Calculated properties

Q: What does r²SCAN+rVV10 give for LiBaN (I4/mmm)?
A: The formation energy per atom is -0.33 eV/atom.

Q: What does DFT (PBE) give for Chevrel-phase lanthanum molybdenum sulfide?
A: The formation energy per atom is -0.97 eV/atom.

Task: estimate the r²SCAN+rVV10 result for the cesium gold selenide CsAuSe3 (C2/c, #15).
Answer: formation energy per atom -0.57 eV/atom

Task: estimate the r²SCAN+D4 result for VOIBr6 (P-1, #2).
Answer: formation energy per atom -0.71 eV/atom

Q: What does DFT (PBE) give for the nickel beryllium boride Ni2Be2B3 (C2/c, #15)?
A: The formation energy per atom is -0.09 eV/atom.

Q: What does r2SCAN meta-GGA give for Hg3S2F2 (I213, #199)?
A: The formation energy per atom is -0.90 eV/atom.

Task: estimate the r2SCAN meta-GGA result for Mo2BP (Amm2, #38).
Answer: formation energy per atom -0.53 eV/atom

Q: What does r2SCAN meta-GGA give for KPdI3 (P2/m)?
A: The formation energy per atom is -0.81 eV/atom.

Task: estimate the r²SCAN+rVV10 result for LiZn2AlSe4 (I-42m).
Answer: formation energy per atom -1.03 eV/atom

Q: What does DFT (PBE) give for NaNdSe2 (Fd-3m)?
A: The formation energy per atom is -1.69 eV/atom.

Q: What does r2SCAN meta-GGA give for Ca6La3Os intermetallic (P21/m, #11)?
A: The formation energy per atom is -0.04 eV/atom.

Task: estimate the DFT (PBE) result for TiNbCSe (P63mc) (no spin).
Answer: formation energy per atom -0.90 eV/atom

Task: estimate the r2SCAN meta-GGA result for Al9O3N7 (R3m, #160).
Answer: formation energy per atom -2.00 eV/atom

Task: estimate the HSEsol result for the barium indium telluride BaIn2Te4 (I422, #97).
Answer: formation energy per atom -0.92 eV/atom

Task: estimate the r2SCAN meta-GGA result for the cobalt zirconium nitride CoZr4N4 (Cmcm, #63).
Answer: formation energy per atom -1.62 eV/atom

Q: What does r²SCAN+rVV10 give for KSi2N3 (P21/c, #14)?
A: The formation energy per atom is -1.07 eV/atom.

Task: estimate the LAK result for the potassium magnesium zinc phosphide KMg2Zn2P3 (R-3m, #166).
Answer: formation energy per atom -0.69 eV/atom

Task: estimate the r²SCAN+U result for the lithium nickel cobalt oxide Li2NiCoO4 (C2/m, #12).
Answer: formation energy per atom -1.56 eV/atom

Task: estimate the r2SCAN meta-GGA result for the manganese chromium vanadium sulfide MnCr4VS8 (C2/m, #12).
Answer: formation energy per atom -1.11 eV/atom

Task: estimate the r²SCAN+rVV10 result for the thallium gold bromide Tl2AuBr3 (R-3, #148).
Answer: formation energy per atom -0.61 eV/atom

Task: estimate the r2SCAN meta-GGA result for Cs2PtHg intermetallic (P-3m1, #164).
Answer: formation energy per atom -0.25 eV/atom

Task: estimate the r2SCAN meta-GGA result for KHgCd intermetallic (Ima2, #46).
Answer: formation energy per atom -0.19 eV/atom

Task: estimate the HSE06 hybrid DFT result for La2Ti2O5Se2 (I4/mmm).
Answer: formation energy per atom -2.99 eV/atom

Q: What does r²SCAN0 give for lithium trifluoroberyllate (P21/c, #14)?
A: The formation energy per atom is -3.48 eV/atom.
Measurements on LiBeF3 (phase not stated) find a formation enthalpy of -394.55 kcal/mol (298 K).